Nd3CuSiS7 (P63) by r²SCAN => highest phonon frequency 567 cm-1, highest longitudinal phonon frequency at gamma 567 cm-1, mean phonon frequency 218 cm-1, Debye temperature of the mean phonon frequency 418 K, widest phonon gap 96 cm-1, zero point energy 40.6 meV/atom
Ca2BiAlO6 (P21/c) by r²SCAN => highest phonon frequency 705 cm-1, mean phonon frequency 344 cm-1, Debye temperature of the mean phonon frequency 660 K, widest phonon gap 20 cm-1, zero point energy 63.9 meV/atom, isochoric specific heat at 298 K 0.473 J/(g K)
cubic barium bismuth fluoride BaBiF₇ (Pa3̄) by r²SCAN => highest phonon frequency 546 cm-1, mean phonon frequency 255 cm-1, Debye temperature of the mean phonon frequency 489 K, widest phonon gap 72 cm-1, zero point energy 47.4 meV/atom, isochoric specific heat at 298 K 0.402 J/(g K)
monoclinic CdCN₃H₆Br₃ (C2/c) by r²SCAN+rVV10 => highest phonon frequency 3652 cm-1, highest longitudinal phonon frequency at gamma 3650 cm-1
rhombohedral SiAs₂Te₄ (R3̄m) by r²SCAN+rVV10 (remark: may be too low, without LO-TO splitting) => highest phonon frequency 254 cm-1
tetragonal lithium barium beryllium oxide Li₂BaBe₄O₆ (P4/ncc) by r²SCAN => highest phonon frequency 999 cm-1, highest longitudinal phonon frequency at gamma 999 cm-1, mean phonon frequency 493 cm-1, Debye temperature of the mean phonon frequency 946 K, widest phonon gap 6 cm-1, zero point energy 91.7 meV/atom
trigonal Ba₃MnSb₂O₉ (P3̄m1) by r²SCAN+U (remark: may be too low, without LO-TO splitting) => highest phonon frequency 697 cm-1
SnTaO3 (C2) by r²SCAN (remark: may be too low, without LO-TO splitting) => highest phonon frequency 802 cm-1
orthorhombic DyGa intermetallic (Cmcm) by r²SCAN => highest phonon frequency 203 cm-1, mean phonon frequency 117 cm-1, Debye temperature of the mean phonon frequency 224 K, widest phonon gap 21 cm-1, zero point energy 21.7 meV/atom, isochoric specific heat at 298 K 0.209 J/(g K)
trigonal YCu₃(OH)₆Cl₃ (P3̄m1) by r²SCAN => highest phonon frequency 3603 cm-1, highest longitudinal phonon frequency at gamma 3603 cm-1, mean phonon frequency 729 cm-1, Debye temperature of the mean phonon frequency 1399 K, widest phonon gap 2527 cm-1, zero point energy 135.6 meV/atom
monoclinic lanthanum cobalt oxide LaCo₃O₆ (C2/m) by r²SCAN+U => highest phonon frequency 700 cm-1, highest longitudinal phonon frequency at gamma 700 cm-1, mean phonon frequency 422 cm-1, Debye temperature of the mean phonon frequency 810 K, widest phonon gap 12 cm-1, zero point energy 78.5 meV/atom
monoclinic cesium chromium oxide Cs₆Cr₂O₇ (P2₁/c) by r²SCAN+U => highest phonon frequency 792 cm-1, highest longitudinal phonon frequency at gamma 792 cm-1, mean phonon frequency 228 cm-1, Debye temperature of the mean phonon frequency 438 K, widest phonon gap 260 cm-1, zero point energy 42.4 meV/atom